First-principles data

r²SCAN predicts that an In atom (bonded to 6 O; 3.86 Å from the defect) at interstitial H (charge -1; as H on metal; nearest metals In at 1.8 Å, In at 1.9 Å, Ga at 3.1 Å, Ga at 3.2 Å and Zn at 3.4 Å) in amorphous InGaZnO4 (remark: not checked against measurements; a learned potential made the glass; usually not the lowest form at this charge; includes a lasting rearrangement of the glass; without the cell's charged background, about 0.2 eV higher per unit of positive charge; with the core hole its sign may differ) has an initial-state In 1s core-level binding energy shift relative to the In average in the defect-free film of 0.12 eV and an initial-state indium 1s core-electron binding energy minus that of the same atom without the defect of 0.08 eV.